First-principles data

According to hybrid DFT (HSE06), a neutral Sc vacancy (next to 2 Ag and 6 Al) in Sc4AgAl3 (Pmmm) (32-atom cell, from the pure elements) (remark: doubtful: it includes the strain energy of another functional's geometry) has a formation enthalpy of 1.4 eV.
At the PET-OMAD-S (machine-learned potential) level, ordered Ba4AuPTe0.5Se0.5S (Pm) shows a B0 of 34 GPa.
According to PET-OMAD-S (machine-learned potential), a neutral Ag vacancy (site 1 of 3) in Sc6Ag5Bi (Immm) (24-atom cell, from the pure elements) has a formation enthalpy of 1.3 eV.
At the HISS level, the (010) surface plane of ordered Hg0.25Zn0.75S0.25Te0.75 (Amm2) (21.2 Å thick) shows a CBM depth below vacuum of 4.7 eV.
At the hybrid DFT (HSE06) level, the (001) surface plane of La2Sr2O5 (Cmce) (10.2 Å thick) shows a surface energy γ of 1.3 J/m2.
At the DFT (r2SCAN) level, a Pb atom occupying an Al lattice site (Pb(Al)) in AlTi4CN2 (P63/mmc) (dopant: Pb, 12.5%) shows a density of states within about 0.4 eV of the Fermi energy of 0.380 states/eV per atom.
At the DFT (r2SCAN) level, AuRuTi2 (P4/mmm) shows a mean atomic volume of 16 Å³ per atom.
At the AM05 level, a neutral vacancy on the Ti sublattice (V(Ti)) in Al2Ti6O (Fm-3m) (36-atom cell, chemical potentials of the pure elements) (remark: doubtful: it includes the strain energy of another functional's geometry) shows a formation enthalpy of 2.7 eV.
At the DFT (r2SCAN) level, the (001) surface plane of NbBa2Li3N4 (C2/c) (14.3 Å thick) shows a CBM depth below vacuum of 1.1 eV.
At the PBEsol+SOC level, Ta2WMn (Fm-3m) shows a density of states within about 0.2 eV of the Fermi energy of 0.620 states/eV per atom.
According to SG4, Sn substituting for Al in Sr3TiAl2O9 (P-3m1) (1 in 6) has a density of states within about 0.4 eV of the Fermi energy of 0.505 states/eV per atom.
According to r2SCAN+SOC, the (110) surface of BaMg3 (Fm-3m) (5.5 Å film) (remark: doubtful: it includes the strain energy of another functional's geometry) has a surface energy γ of 0.4 J/m2.
According to hybrid DFT (HSE06), the (110) surface plane of alpha-ZrSi (Pnma) (6.6 Å thick) has a calculated Eg of 0.0 eV. In experiments on bulk ZrSi (B27, Pnma), the band gap is 0 eV (metallic, no gap).
At the DFT-PBEsol level, a neutral vacancy on the Mo sublattice (V(Mo)) (14-fold site) in MoTa (P4/nmm) (32-atom supercell, Ta-rich conditions) shows a formation enthalpy of 3.7 eV.
At the DFT (LDA) level, the (100) surface of MnAu6Ag2 (C2/m) (8.6 Å film) shows an electron work function of 4.9 eV.
At the SevenNet-0+D3(BJ) (machine-learned potential) level, a P atom occupying an O lattice site (P(O)) (site 2 of 4) in Ti3Ba4O10 (Fmm2) (1 out of 20) shows a substitution energy E_sub of 5.2 eV.
According to DFT (r2SCAN), Al3CuNiCo (P4mm) (remark: doubtful: it includes the strain energy of another functional's geometry) has a formation energy of -0.5 eV/atom.
According to DFT-PBEsol, a neutral vacancy on the Te sublattice (V(Te)) (site 2 of 2) in PtY8Ge3Te4 (R-3m) (32-atom cell, chemical potentials of the pure elements) has a formation enthalpy of 3.8 eV.
According to hybrid DFT (HSE06), Ga2Ta4C (Pbam) (remark: doubtful: it includes the strain energy of another functional's geometry) has a formation energy of -0.4 eV/atom.
At the HSEsol level, Au4In3Sn3 (P3m1) shows a density of states within about 0.4 eV of the Fermi energy of 0.308 states/eV per atom.
According to DFT (r2SCAN), the (100) surface plane of NbSrO3 (Pnma) (11.3 Å thick) has a surface energy γ of 1.4 J/m2.
At the PET-OMat-S (machine-learned potential) level, Al5RhIr4 (P4/mmm) shows a mean atomic volume of 14 Å³ per atom.
According to MACE-MPA-0 (machine-learned potential), a C atom occupying a N lattice site (C(N)) (site 4 of 4) in AlGa3In2N6 (R3) (1 out of 12) has a substitution energy E_sub of 2.5 eV.
According to DFT (r2SCAN), CaCu3Si2Ge2O12 (C2/m) has a formation energy of -1.9 eV/atom.